Calculated properties

Formula  Space group  System  Theory  Remark  Result  lab value
GdSnAl3  I4mm  -  DFT-PBEsol  -  mean atomic volume 21.5 A^3/atom  -
ScIrGa2  Cmcm  -1.5% [010] uniaxial strain  PET-OMat-S (machine-learned potential)  -  lowest q = 0 optical phonon frequency ν_opt (minus sign if imaginary) 77.11 cm^-1  -
NiAs-type BaO  -  -  rigid-ion Morse (force field)  -  mean atomic volume 20.9 A^3/atom  -
ordered CuZn0.5Cd0.5VO4  C2/m  under biaxial strain of +4.5% in the (001) plane  r2SCAN+D3(BJ)-ATM  -  energy difference ΔE with respect to the unstrained lattice 24.75 meV/atom; ⟨σ_∥⟩ (tension positive) 7.235 GPa  -
Sc3Y2Al2N7  R-3m  -  DFT-PBEsol  -  isotropic shear modulus μ (Hill approximation) 129.3 GPa; Young's modulus (Voigt–Reuss–Hill average) 320.4 GPa; elastic stiffness c11 381.2 GPa; elastic stiffness c12 127.4 GPa; elastic stiffness c13 97.92 GPa; elastic stiffness c33 431.1 GPa  -
SrAlSi  P4/nmm  -  DFT-HSE06  -  calculated band gap 0.00 eV  SrAlSi (phase not stated): band gap 0 eV (a metal, no gap)
RaMg2TeS2  Immm  -  TASK  -  conduction-band effective mass 0.39 m_e  -
Hf2Ti2CN2  Imm2  -  DFT-PBEsol  -  mean atomic volume 12.1 A^3/atom  -
In3PSb2  P3m1  -  r2SCAN+SOC  -  mean atomic volume 31.9 A^3/atom  -
ZrCl4  I-42m  under 8 GPa pressure  HSE06+BSE  -  binding energy of the lowest zero-momentum exciton 0.998 eV; first bright exciton energy E_X 4.214 eV; RI at 589 nm (incl. excitons) 2.168  -
TiCr2CN2  P3m1  -  DFT-HSE06  -  spin polarization near the Fermi level 84.02 %; maximum local spin moment 1.033 Bohr magnetons  -
Ga2AlBN4  P-42m  -  DFT-PBEsol  -  E_form -0.84 eV/atom  -
NbTa2Mo6  P-31m  -  DFT-PBEsol  without LO-TO splitting  ω_max(Γ) 242 cm^-1  -
YIn2SbTe6  Pm  fixed BiIn2SbTe6 cell  DFT (LDA)  doubtful: the gap is so narrow that the bands may be crossed or inverted  calculated band gap 0.13 eV  -
LaZnSi  P-6m2  under biaxial strain of +1% in the (0001) plane  DFT-r2SCAN  without LO-TO splitting  ω_max(Γ) 305 cm^-1  -
Rh2Cu3  I4/mmm  at 4 GPa  DFT-r2SCAN  -  lowest q = 0 optical phonon frequency ν_opt (minus sign if imaginary) 101.3 cm^-1  -
PdIn2  I4/mcm  under biaxial strain of +0.8% in the (100) plane  MACE-MPA-0 (machine-learned potential)  -  lowest q = 0 optical phonon frequency ν_opt (minus sign if imaginary) 64.53 cm^-1  -
Ba3HfZrTiO9  P3m1  +1% biaxial strain in the (0001) plane  vdW-DF2  -  energy difference ΔE with respect to the unstrained lattice 2.576 meV/atom; ⟨σ_∥⟩ (tension positive) 2.972 GPa  -
Rb2VI3F  Immm  fixed K2VI3F cell  HSEsol  -  maximum local spin moment 2.386 Bohr magnetons  -
SrPb5Te6  C2/m  biaxially strained by +4.5% in the (010) plane, cell otherwise fixed  DFT-r2SCAN  -  calculated band gap 1.44 eV  -
ScNbMoGa  P4mm  -  DFT-HSE06  -  lowest q = 0 optical phonon frequency ν_opt (minus sign if imaginary) 103.1 cm^-1  -
MoSbBi  I4/mmm  -  rVV10  without LO-TO splitting  ω_max(Γ) 229 cm^-1  -
hexagonal MnCoGe  -  +3% [11-20] uniaxial strain  SevenNet-0 (machine-learned potential)  -  energy difference ΔE with respect to the unstrained lattice 6.158 meV/atom; uniaxial normal stress (compression negative) 5.297 GPa  -
L10 CoPt  P4/mmm  -  PET-OMat-S (machine-learned potential)  -  lowest q = 0 optical phonon frequency ν_opt (minus sign if imaginary) 150.6 cm^-1  -
Ba2IrZnO6  Fm-3m  under 3 GPa pressure  DFT-HSE06  not the ground state; doubtful: two programs disagree under PBEsol  maximum local spin moment 1.392 Bohr magnetons  -
W2IrCuAl2  F222  -  DFT-HSE06  -  lowest q = 0 optical phonon frequency ν_opt (minus sign if imaginary) 97.45 cm^-1  -
MoPt2Al  P4/mmm  -  DFT-PBEsol  -  E_form -0.60 eV/atom  -
Ca2BiI  R-3m  -  optB88-vdW  -  Debye temperature derived from elastic moduli 183.6 K  -
Ag2In3Sn  Fmm2  -  DFT-r2SCAN  -  mean atomic volume 22.6 A^3/atom  -
AlOCl  Pmmn  -  DD-RSH-CAM  -  calculated band gap 9.34 eV  -
ZrV3C4  Pmm2  on the lattice of TiV3C4  vdW-DF-C09  -  electronic density of states near the Fermi level (within about 0.2 eV) 0.489 states/eV per atom  -
MgZn3S2Te2  C2  -  DFT-PBEsol  -  longitudinal acoustic velocity (polycrystalline average) 4.375 km/s; transverse wave speed c_T in a polycrystalline solid 2.253 km/s; Debye temperature derived from elastic moduli 259.8 K  -